Computed values

[HISS] FeYF6(001) in Fm-3m, cubic, 8.2 Å thick film: electron affinity (EA) = 4.9 eV
[r2SCAN+rVV10] Ag2MgGeS4(100) in I-4, tetragonal, 11.3 Å thick film: electron affinity (EA) = 4.6 eV
[PBEsol] CuSrAs(11-20) in P-6m2, hexagonal, 8.3 Å thick film: electron affinity (EA) = 3.1 eV
[PBEsol] BSi2As(110) in I-42d, tetragonal, 3.6 Å thick film: electron affinity (EA) = 4.6 eV
[r2SCAN] Cu2LiKCl4(001) in I222, orthorhombic, 12.0 Å thick film: electron affinity (EA) = 2.7 eV
[PBEsol] orthorhombic-I ZrO2(010), 10.0 Å thick film: electron affinity (EA) = 3.6 eV [experiment: ZrO2 (phase not stated): electron affinity = 2.07 eV]
[HISS] Cs3ClBr2(10-10) in P-3m1, trigonal, 13.0 Å thick film: electron affinity (EA) = 1.5 eV
[HSE06] BaGeOsO6(11-20) in P312, trigonal, 5.2 Å thick film: electron affinity (EA) = 3.3 eV
[rVV10] Pb2CaBr6 in C2/m, monoclinic, two-dimensional structure, 2-layer: electron affinity (EA) = 4.0 eV
[r2SCAN+D4] N2S3Cl2 in P21, sheet, 3 layers (remark: doubtful): electron affinity (EA) = 4.6 eV
[HSE06] sellaite (MgF2), (001) slab, 13.8 Å thick film: electron affinity (EA) = 1.3 eV
[HISS] In2SSe2, Te substituting for Se (site 1 of 2) in a sheet, 1 in 8: electron affinity (EA) = 4.3 eV
[HSE06] InTe, neutral Te vacancy in a sheet, 36-atom supercell (remark: doubtful): electron affinity (EA) = 4.5 eV
[SCAN] B2NP(110) in Pmc21, orthorhombic, 7.5 Å thick film: electron affinity (EA) = 4.0 eV
[r2SCAN] HgCu2GeS3Se(010) in Cm, monoclinic, 11.7 Å thick film: electron affinity (EA) = 4.9 eV
[HISS] PdRbCsSe2(100) in Imm2, orthorhombic, 7.6 Å thick film: electron affinity (EA) = 1.9 eV
[mBEEF] CdBa2B2O6(100) in C2/m, monoclinic, 12.7 Å thick film: electron affinity (EA) = 1.3 eV
[rev-vdW-DF2] Re2ZnO8 in P-3m1, trigonal, two-dimensional structure, 1 ML: electron affinity (EA) = 5.0 eV
[r2SCAN] WCaRa2O6(110) in Fm-3m, cubic, 12.0 Å thick film: electron affinity (EA) = 2.2 eV
[HSE06] BeO(0001) in P63/m, hexagonal, 4.1 Å thick film: electron affinity (EA) = 1.4 eV [experiment: BeO (P63mc): electron affinity = 1.5 eV]
[r2SCAN] Mg3SSe2(100) in Immm, orthorhombic, 7.6 Å thick film: electron affinity (EA) = 3.3 eV
[HISS] NaFrH2(100) in P4/nmm, tetragonal, 13.5 Å thick film: electron affinity (EA) = 0.8 eV
[HSE06] Be2CdSe3 in Fdd2, (010) surface, 11.6 Å film: electron affinity (EA) = 2.9 eV
[r2SCAN] KIO2F2(100) in Pca21, orthorhombic, 12.4 Å thick film: electron affinity (EA) = 2.0 eV
[HSE06] Ag4Sr(100) in I4/mmm, tetragonal, 4.3 Å thick film (remark: doubtful): electron affinity (EA) = 3.6 eV
[TPSS] PtS2(001) in Fd-3m, cubic, 12.5 Å thick film: electron affinity (EA) = 5.3 eV
[HSE06] Cu3TiO4(010) in Cm, monoclinic, 5.9 Å thick film: electron affinity (EA) = 6.1 eV
[PBEsol] tetragonal HfO2(101), 11.7 Å thick film: electron affinity (EA) = 2.6 eV [experiment: HfO2 (phase not stated): electron affinity = 2.7 eV]
[PBEsol] K2CdSnS4 in I-42m, (100) surface, 15.4 Å film: electron affinity (EA) = 3.8 eV
[TASK] LiSnBr3, neutral Sn vacancy in a sheet, 20-atom cell (remark: doubtful): electron affinity (EA) = 4.9 eV
[PBEsol] KNO2(001) in P21/c, monoclinic, 6.7 Å thick film: electron affinity (EA) = 2.5 eV
[HSE03] HfGeN2O(010) in Cc, monoclinic, 6.2 Å thick film (remark: doubtful: the cells may differ in a second way, such as a distortion that only some of them made, so their differences needn't come from the stated change): electron affinity (EA) = 3.3 eV